Task: estimate the r2SCAN+D4 result for Cd4O3(OH)2 [P-3m1] (remark: without LO-TO splitting).
Answer: top optical phonon 3779 cm⁻¹

Q: What does HSE06 hybrid DFT give for Ba2Zn3F10 [C2/m]?
A: The theoretical band gap is 7.1 eV.

Task: estimate the r2SCAN meta-GGA result for a (001)-oriented Sc2SbO surface [Pmmn].
Answer: work function 3.2 eV

Q: What does r2SCAN+rVV10 give for La3CI5 [P-1]?
A: The density is 5.22 g/cm³, the energy above competing phases is 2 meV/atom and the cohesive energy is 4.60 eV/atom.

Q: What does Boltzmann equation in r2SCAN+rVV10 give for Cu2CdSiSe4 [I-42m] (temperature: 300)?
A: The mean lattice thermal conductivity at 300 K by the Boltzmann equation in r2SCAN is 3.24 W/(m K), the lattice thermal conductivity in its worst direction at 300 K by the Boltzmann equation in r2SCAN is 2.92 W/(m K), the ratio of the best direction's lattice thermal conductivity to the worst's at 300 K by the Boltzmann equation in r2SCAN is 1.16, the mean width of the phonons, as a share of their frequency, at 300 K by the Boltzmann equation in r2SCAN is 3.50 % and the share of the lattice thermal conductivity that is tunnelling between modes at 300 K by the Boltzmann equation in r2SCAN is 4.00 %.

Task: estimate the HSEsol result for NaZn2InTe4 [I-42m].
Answer: net moment 0.0 μB per atom

Q: What does HSE06 hybrid DFT give for RbScSnO4 [C2/m]?
A: The volume is 17 Å³ per atom.

Task: estimate the r2SCAN meta-GGA result for Y2ReAl3 [R-3m].
Answer: bulk modulus 112 GPa

Q: What does optB86b-vdW give for orthorhombic BaI2 [Pnma]?
A: The net moment is 0.0 μB per atom.

Task: estimate the r2SCAN+rVV10 result for HgGa4As4S [R3m].
Answer: volume 23 Å³ per atom

Task: estimate the r2SCANh result for Tl3NbO4 [Imm2].
Answer: volume 21 Å³ per atom

Task: estimate the rev-vdW-DF2 result for CdGa4Sb4Se [Imm2].
Answer: net moment 0.0 μB per atom

Q: What does r2SCAN meta-GGA give for Mg3Ni4Al2 [P-3m1]?
A: The spin polarisation of the current, negative for the minority spin is 0.00 %, the lowest plasma frequency of any direction is 3.35 eV, the highest plasma frequency of any direction is 5.03 eV, the resistivity times mean free path is 14.1 10⁻¹⁶ Ω m², the resistivity times mean free path, along the best axis is 11.5 10⁻¹⁶ Ω m² and the resistivity times mean free path, along the worst axis is 26.2 10⁻¹⁶ Ω m².

Task: estimate the r2SCAN meta-GGA result for YSc2Zn [Pnma].
Answer: shear modulus 24 GPa and Young's modulus 63 GPa

Task: estimate the r2SCAN meta-GGA result for LiBa3Zr5Nb3O21 [Cmc2_1].
Answer: theoretical least direct gap 3.46 eV

Task: estimate the r2SCAN meta-GGA result for Sc3Te2Se [C2/m].
Answer: volume 24 Å³ per atom